DFT results

Crystal	Functional	Remark	Result
single V adatom on a MoSe2 monolayer	r2SCAN+rVV10	this method missed its lab check on barriers	hopping diffusion barrier E_hop along the lowest-barrier direction 0.554 eV
single S atom adsorbed on Ru(10-10)	RPBE	the same calculation in r2SCAN+rVV10 missed its lab check on barriers; the slab's magnetism may be an artefact	hopping diffusion barrier E_hop along the lowest-barrier direction 0.515 eV; activation energy for adatom hopping in the second easiest direction 0.567 eV
isolated Al adatom on Al(111) with 0.25 ML of Au substituted into the surface layer	PBEsol	not checked against measurements; the added element's arrangement is assumed	hopping diffusion barrier E_hop along the lowest-barrier direction 0.323 eV; exchange diffusion barrier with a surface atom 0.446 eV
Au/1T-ZrS2 monolayer (single adatom)	PBEsol	the same calculation in r2SCAN+rVV10 missed its lab check on barriers	hopping diffusion barrier E_hop along the lowest-barrier direction 0.365 eV
isolated Ag_ad on Cu(110) (biaxial tension, ε = 3%)	r2SCAN+rVV10	not checked against measurements	hopping diffusion barrier E_hop along the lowest-barrier direction 0.257 eV; activation energy for adatom hopping in the second easiest direction 1.035 eV; exchange diffusion barrier with a surface atom 0.495 eV
individual hafnium atom on otherwise adsorbate-free W2N(001) with a tetragonal β-Mo2N-type lattice	RPBE	the same calculation in r2SCAN+rVV10 missed its lab check on barriers; the adatom is metastable, as it's lower once it enters or rearranges the surface; it may sink or react before it hops; the surface is metastable, as it has a lower form	hopping diffusion barrier E_hop along the lowest-barrier direction 1.008 eV
a single Sn adatom on monolayer 1T-SnS2	HSE06//r2SCAN+rVV10	the same calculation in r2SCAN+rVV10 missed its lab check on barriers; the program warned about an electronic state; may depend on the cell and k-mesh	hopping diffusion barrier E_hop along the lowest-barrier direction 0.243 eV
a single Co adatom on Mo(110) with Ir in a quarter of its top layer	RPBE	not checked against measurements; the added element's arrangement is assumed	hopping diffusion barrier E_hop along the lowest-barrier direction 0.585 eV